Simulation summary

Formula	Space group	Case	Functional	Remark	Result
zinc-blende GaAs	F-43m	Ni_Ga, charge state 0, 3 unpaired spins, defect concentration 1e20 cm⁻³	r2SCAN + T-matrix and Boltzmann transport	this method missed its lab check; leaves out scattering by the defect's spin or reorientation	phonon thermal conductivity at 300 K with the defect's mass mismatch but unchanged force constants 42.0 W m-1 K-1; lattice thermal conductivity κ_L at 300 K including only the force-constant perturbation of the defect 36.1 W m-1 K-1
α-Al2O3	R-3c	Fe_i, charge state 0, 2 unpaired spins, defect concentration 1e20 cm⁻³	HSE06 (partly with r2SCAN force constants) + T-matrix and Boltzmann transport	the same calculation in r2SCAN missed its lab check; leaves out scattering by the defect's spin or reorientation; may not be converged in the phonon mesh	300 K lattice thermal conductivity k_⊥c 24.7 W m-1 K-1; κ_ph(300 K) along c 27.0 W m-1 K-1
AlSb	F-43m	P_Al, defect charge +1, spin moment 1 μ_B, 1×10²⁰ defects per cm³, phonon-electron scattering not included	r2SCAN + T-matrix and Boltzmann transport	this method missed its lab check on dopants that give free carriers; leaves out scattering by the defect's spin or reorientation	phonon thermal conductivity at 300 K with the defect's mass mismatch but unchanged force constants 62.4 W m-1 K-1
4H-SiC	P63mc	Cr_C, 4H polytype, quasi-cubic C site, neutral charge state with 2 unpaired electrons, Cr relaxed off-site into an interstitial–vacancy-like pair, defect concentration 1 × 10²⁰ cm⁻³, directionally averaged	HSE06 (partly with r2SCAN force constants) + T-matrix and Boltzmann transport	the same calculation in r2SCAN missed its lab check; leaves out scattering by the defect's spin or reorientation; from a small supercell, whose images affect the defect strongly	phonon thermal conductivity at 300 K with the defect's mass mismatch but unchanged force constants 265 W m-1 K-1; lattice thermal conductivity κ_L at 300 K including only the force-constant perturbation of the defect 189 W m-1 K-1
ZnTe	F-43m	N on Te's site, charge -1, no free-carrier scattering, 1e20 defects/cm³	HSE06 (partly with r2SCAN force constants) + T-matrix and Boltzmann transport	the same calculation in r2SCAN missed its lab check on dopants that give free carriers	phonon thermal conductivity at 300 K with the defect's mass mismatch but unchanged force constants 14.5 W m-1 K-1
2H-AlN	-	Ru_i, direction-averaged, q = +2, n_def = 1e20 cm⁻³, carrier-phonon scattering not included	PBEsol (partly with r2SCAN force constants) + T-matrix and Boltzmann transport	the same calculation in r2SCAN missed its lab check on dopants that give free carriers; the defect's scattering is probably a little low	lattice thermal conductivity κ_L at 300 K with the defect modeled as a massless force-constant perturbation 170 W m-1 K-1
β-Si3N4	P63/m	H on N's site, 2c (on the threefold axis) N site, charge -2, H relaxed off the site, like an interstitial beside a vacancy, no free-carrier scattering, 1e20 defects/cm³, averaged over directions	r2SCAN + T-matrix and Boltzmann transport	this method missed its lab check on dopants that give free carriers; the defect's scattering is probably a little low; this method makes the pure crystal's conductivity far too high	lattice thermal conductivity κ_L at 300 K including only the force-constant perturbation of the defect 84.8 W m-1 K-1
alpha-Ga2O3	R-3c	Zn on Ga's site, charge +1, 2 unpaired electrons, no free-carrier scattering, 1e20 defects/cm³, averaged over directions	HSE06 (partly with r2SCAN force constants) + T-matrix and Boltzmann transport	the same calculation in r2SCAN missed its lab check on dopants that give free carriers; the defect's scattering is probably a little low; leaves out scattering by the defect's spin or reorientation; the change in the bonds probably reaches beyond the atoms calculated	lattice thermal conductivity at 300 K with a boundary scattering length of 20 nm 5.12 W m-1 K-1; lattice thermal conductivity at 300 K with a boundary scattering length of 100 nm 7.47 W m-1 K-1; lattice thermal conductivity at 300 K with a boundary scattering length of 1000 nm 10.6 W m-1 K-1